DFT results

- NbWN₂I₂ in Cm: LDA lowest optical-branch frequency at the BZ center (negative for an imaginary mode) 74.49 cm^-1
- Ti₃GaAl₂ in P2/m: MACE-MPA-0 (machine-learned potential) lowest optical-branch frequency at the BZ center (negative for an imaginary mode) 118.2 cm^-1
- Zr₄CN₃ in C2/m: PET-OMat-S (machine-learned potential) lowest optical-branch frequency at the BZ center (negative for an imaginary mode) 147.0 cm^-1
- AgSbBr₄ in P2/m: PBE+D3(BJ) lowest optical-branch frequency at the BZ center (negative for an imaginary mode) 32.69 cm^-1, orientationally averaged electronic relative permittivity ε_r,∞ 5.608, static refractive index n(0) averaged over directions 2.368
- PbSiCS in R3m: PET-MAD-S 1.6+D3(BJ) (machine-learned potential) lowest optical-branch frequency at the BZ center (negative for an imaginary mode) 86.71 cm^-1
- YPb₂VO₆ in Amm2: PET-OMat-S (machine-learned potential) lowest optical-branch frequency at the BZ center (negative for an imaginary mode) 46.36 cm^-1
- TiTaC in P3m1: PET-OMat-S (machine-learned potential) lowest optical-branch frequency at the BZ center (negative for an imaginary mode) 189.8 cm^-1
- Nb₂MoCN₂ in P6̄m2: MACE-MPA-0 (machine-learned potential) lowest optical-branch frequency at the BZ center (negative for an imaginary mode) 104.7 cm^-1
- CsKSe in F4̄3m: PBEsol lowest optical-branch frequency at the BZ center (negative for an imaginary mode) 85.14 cm^-1, orientationally averaged electronic relative permittivity ε_r,∞ 3.535, static refractive index n(0) averaged over directions 1.880, birefringence Δn (n_e − n_o) 0.000
- BiSb₃S₃Te₃ in Cm: PET-OMat-S+D3(BJ) (machine-learned potential) lowest optical-branch frequency at the BZ center (negative for an imaginary mode) 35.22 cm^-1
- AuCuSn₈ in C222: PBE lowest optical-branch frequency at the BZ center (negative for an imaginary mode) 30.21 cm^-1
- TaNbN2 in Imm2: PET-OMat-S (machine-learned potential) lowest optical-branch frequency at the BZ center (negative for an imaginary mode) 220.6 cm^-1
- Bi₂PCl₂I in Pmn2₁: SevenNet-l3i5+D3(BJ) (machine-learned potential) lowest optical-branch frequency at the BZ center (negative for an imaginary mode) 26.43 cm^-1
- scandium orthoaluminate in R3c: PBEsol lowest optical-branch frequency at the BZ center (negative for an imaginary mode) 238.2 cm^-1
- InGaNAs in R3m: PET-MAD-S 1.6 (machine-learned potential) lowest optical-branch frequency at the BZ center (negative for an imaginary mode) 63.98 cm^-1
- YScIn2N4 in C2/m: PBEsol lowest optical-branch frequency at the BZ center (negative for an imaginary mode) 118.7 cm^-1
- CoCuGeSi in Pmc2₁: PBEsol lowest optical-branch frequency at the BZ center (negative for an imaginary mode) 124.7 cm^-1
- CdSnS₃ in R3̄: MACE-MPA-0 (machine-learned potential) lowest optical-branch frequency at the BZ center (negative for an imaginary mode) 42.92 cm^-1
- In₄Se₃S in Cm: MACE-MPA-0+D3(BJ) (machine-learned potential) lowest optical-branch frequency at the BZ center (negative for an imaginary mode) 18.92 cm^-1
- Nb3V in Pmma: PET-OMat-S (machine-learned potential) lowest optical-branch frequency at the BZ center (negative for an imaginary mode) 65.26 cm^-1
- HfMoN₂ in P6̄m2: SevenNet-l3i5 (machine-learned potential) lowest optical-branch frequency at the BZ center (negative for an imaginary mode) 130.4 cm^-1
- BiSbSeTe₂ in R3m: PET-MAD-S 1.6+D3(BJ) (machine-learned potential) lowest optical-branch frequency at the BZ center (negative for an imaginary mode) 45.30 cm^-1
- ScNbB₂ in Pmn2₁: PBE lowest optical-branch frequency at the BZ center (negative for an imaginary mode) 168.1 cm^-1
- WMoSe₂Te₂ in Pmn2₁: PET-MAD-S 1.6+D3(BJ) (machine-learned potential) lowest optical-branch frequency at the BZ center (negative for an imaginary mode) 17.18 cm^-1
- Mn2GaAl in Pmmm: PET-OMat-S (machine-learned potential) lowest optical-branch frequency at the BZ center (negative for an imaginary mode) 158.5 cm^-1
- SnIrO₄ in I4₁md: PBEsol lowest optical-branch frequency at the BZ center (negative for an imaginary mode) 110.3 cm^-1
- Sn₂SSe₃ in P2₁/m: PET-OMat-S+D3(BJ) (machine-learned potential) lowest optical-branch frequency at the BZ center (negative for an imaginary mode) 41.35 cm^-1
- BaSrCuO₃ in Pmmn: SevenNet-l3i5 (machine-learned potential) lowest optical-branch frequency at the BZ center (negative for an imaginary mode) 53.82 cm^-1
- Pd₂Ni₅ in C2/m: PET-OMat-S (machine-learned potential) lowest optical-branch frequency at the BZ center (negative for an imaginary mode) 112.8 cm^-1
- TiSnSe₄ in P2/m: LDA lowest optical-branch frequency at the BZ center (negative for an imaginary mode) 53.26 cm^-1
- CdZn2SeTe2 in P3m1: PET-MAD-S 1.6 (machine-learned potential) lowest optical-branch frequency at the BZ center (negative for an imaginary mode) 31.22 cm^-1
- AgCuAl₂ in P6̄m2: EAM (force field) (remark: doubtful: it relaxed to a cell whose proportions differ from the given one's by over 8%) lowest optical-branch frequency at the BZ center (negative for an imaginary mode) 54.38 cm^-1